Simulation summary

Task: estimate the transition-state theory on r2SCAN+rVV10 result for the etch step (*Si)Si(OH)3 + H2O2(g) → *Si(OH) + Si(OH)4(g) (H2O2 breaking the last Si-Si back bond; once the site has reacted with 2 H2O) on Si(110), with one H on each top Si atom (1.25 nm² cell) (remark: this method missed its lab check on barriers; a lower path may exist).
Answer: log10(r/s⁻¹) for barrier crossing per vacant site from the gas at 1 Torr and 25 °C -8.2, log10(r/s⁻¹) for barrier crossing per vacant site from the gas at 1 Torr and 250 °C -4.3, log10(r/s⁻¹) for barrier crossing per vacant site from the gas at 1 Torr and 600 °C -2.1, log₁₀ of the surface reaction rate constant k (s⁻¹) from the adsorbed state at 25 °C -5.9, log₁₀ of the surface reaction rate constant k (s⁻¹) from the adsorbed state at 250 °C 1.6 and log₁₀ of the surface reaction rate constant k (s⁻¹) from the adsorbed state at 600 °C 5.6

Q: What does transition-state theory on rev-vdW-DF2//r2SCAN+rVV10 give for the reaction O-H* + SiBr4 → O-SiBr3* + HBr (first ligand exchange) on hydroxylated α-Al2O3(0001) with 15.3 bridging OH per nm² (calculated in a cell of 1.37 square nanometers) (remark: r2SCAN+rVV10 missed its lab check on barriers)?
A: The log10(r/s⁻¹) per free site from the gas at 1 Torr and 100 °C is -5.5, the log10(r/s⁻¹) per free site from the gas at 1 Torr and 200 °C is -4.1, the log10(r/s⁻¹) per free site from the gas at 1 Torr and 300 °C is -3.2, the log10(r/s⁻¹) per free site from the gas at 1 Torr and 400 °C is -2.6, the log10 k for the surface reaction of the adsorbed reactant (k in s⁻¹, 100 °C) is 0.6 and the log10 k for the surface reaction of the adsorbed reactant (k in s⁻¹, 200 °C) is 3.1.